First-principles data

SiH3(NMe2) adsorbed on bare β-Ga2O3(010), coverage 0.73 per nm², intact by r²SCAN+rVV10 (remark: the surface is metastable, as it has a lower form; at best metastable, as a reacted form is lower in r2SCAN+rVV10) → shortest bond length between an N atom of the adsorbate and an Ga atom of the surface 1.96 angstrom, shortest bond length between an H atom of the adsorbate and an Ga atom of the surface 1.74 angstrom, shortest bond length between an Si atom of the adsorbate and an O atom of the surface 1.71 angstrom, largest Si-H bond length change upon adsorption 0.239 angstrom, largest Si-N bond length change upon adsorption 0.222 angstrom, largest C-N bond length change upon adsorption 0.037 angstrom